DFT results

Within one-shot HSE06 on r2SCAN+rVV10 orbitals and geometries, a vacuum-separated ZrO2 (110) slab containing 6 cation planes and constructed from the tetragonal structure (space group P42/nmc) (H2O adsorbed on both surfaces at 2 per 26 Å² each, indexed to lattice parameters 3.6, 3.6 and 5.2 Å) (remark: not checked against measurements; sensitive to the arrangement of H; the k-mesh can miss a band edge) is found to have an IP (average of both sides) of 6.75 eV, a mean of the top- and bottom-surface EAs of 0.84 eV and a theoretical E_g (counting any surface states) of 5.90 eV. Within one-shot HSE06 on r2SCAN+rVV10 orbitals and geometries, a slab model of the orthorhombic Pca21 HfO2 (110) surface (free-standing, 5 cation layers) (polar axis along c, clean surfaces) (remark: this method missed its lab check; the k-mesh can miss a band edge) is found to have an IE from the bulk valence band edge (higher-E_vac face) of 7.10 eV and an ionisation energy from the bulk band edge (face with the lower vacuum level) of 7.00 eV. Within HSE06 on r2SCAN+rVV10 geometries, a free-standing (100) film of 6 cation layers cut from non-polar orthorhombic (Pbcn) Hf0.5Zr0.5O2 (indexed on a 4.9 × 5.7 × 5.2 Å cell, Hf and Zr in alternate planes, at -1.5% biaxial strain, bare) (remark: not checked against measurements; it may have no barrier to the lower form; only metastable; the k-mesh can miss a band edge) is found to have an ionization energy of the surface with the higher vacuum level of 8.47 eV, an E_vac − E_VBM at the surface with the lower E_vac of 7.99 eV, a higher-vacuum-level-side electron affinity of 3.34 eV, an electron affinity relative to the lower of the film's two vacuum levels of 2.86 eV and a theoretical E_g (counting any surface states) of 5.13 eV. a suspended 4-cation-layer-thick TiO2 membrane cut parallel to the (101) plane of anatase (I41/amd) (cell: 2×1, cell area: 39 Å², H2O uptake: 1 per face per cell) was studied in r2SCAN+rVV10 (remark: not checked against measurements; sensitive to the arrangement of H; the k-mesh can miss a band edge), where its IP (average of both sides) equals 7.13 eV, its mean of the top- and bottom-surface EAs equals 4.46 eV and its theoretical E_g (counting any surface states) equals 2.68 eV. Within one-shot HSE06 on r2SCAN+rVV10 orbitals and geometries, an isolated Al2O3(-201) slab of 10 cation layers built from the θ phase (C2/m) (indices based on a 11.8 × 2.9 × 5.6 Å unit cell, bare surfaces) (remark: not checked against measurements; the k-mesh can miss a band edge) is found to have an IP (average of both sides) of 8.82 eV, a mean of the top- and bottom-surface EAs of 2.65 eV and a theoretical E_g (counting any surface states) of 6.17 eV.